Simulation summary

Formula & Symmetry & Method & Magnetic moment [μB/atom] \\
\hline
K$_2$AgCl$_3$F$_2$ & P4/mmm, tetragonal & r²SCAN & 0.0 \\
Rb3Ag3Sb2 & R-3m & HSE06 & 0.0 \\
BaSi3P2S4 & P21 & r2SCAN+rVV10 & 0.0 \\
CdFeS$_2$ & P-4m2, tetragonal & r²SCAN & 0.0 \\